Calculated properties

monoclinic NaBiCl₄ in P2/c | G0W0 from r²SCAN (with r²SCAN's spin-orbit coupling added) | theoretical direct QP gap (G₀W₀+SOC) 4.79 eV | theoretical energy difference between the lowest direct and fundamental quasiparticle gaps (G₀W₀ including spin–orbit coupling) 0.28 eV
monoclinic CsAg₂BiS₃ in P2₁/c | G0W0 from r²SCAN (with r²SCAN's spin-orbit coupling added) | theoretical direct QP gap (G₀W₀+SOC) 1.45 eV | theoretical energy difference between the lowest direct and fundamental quasiparticle gaps (G₀W₀ including spin–orbit coupling) 0.11 eV
monoclinic BaP₃ in C2/m | G0W0 from r²SCAN (with r²SCAN's spin-orbit coupling added) | theoretical direct QP gap (G₀W₀+SOC) 1.53 eV | theoretical energy difference between the lowest direct and fundamental quasiparticle gaps (G₀W₀ including spin–orbit coupling) 0.15 eV
baddeleyite-type TaON | G0W0 from r²SCAN (with r²SCAN's spin-orbit coupling added) | theoretical direct QP gap (G₀W₀+SOC) 3.22 eV | theoretical energy difference between the lowest direct and fundamental quasiparticle gaps (G₀W₀ including spin–orbit coupling) 0.17 eV
tetragonal Ga₂SeS₂ in I4₁md | G0W0 from r²SCAN (with r²SCAN's spin-orbit coupling added) | theoretical direct QP gap (G₀W₀+SOC) 3.98 eV | theoretical energy difference between the lowest direct and fundamental quasiparticle gaps (G₀W₀ including spin–orbit coupling) 0.00 eV
YWN3 in C2/c | G0W0 from r²SCAN (with r²SCAN's spin-orbit coupling added) | theoretical direct QP gap (G₀W₀+SOC) 3.61 eV | theoretical energy difference between the lowest direct and fundamental quasiparticle gaps (G₀W₀ including spin–orbit coupling) 0.15 eV
monoclinic Mg₂Cd₂Te₃Se in C2 | G0W0 from r²SCAN (with r²SCAN's spin-orbit coupling added) | theoretical direct QP gap (G₀W₀+SOC) 2.62 eV | theoretical energy difference between the lowest direct and fundamental quasiparticle gaps (G₀W₀ including spin–orbit coupling) 0.00 eV
cubic CsAlO₂ in Fd3̄m | G0W0 from r²SCAN (with r²SCAN's spin-orbit coupling added) | theoretical direct QP gap (G₀W₀+SOC) 7.50 eV | theoretical energy difference between the lowest direct and fundamental quasiparticle gaps (G₀W₀ including spin–orbit coupling) 0.00 eV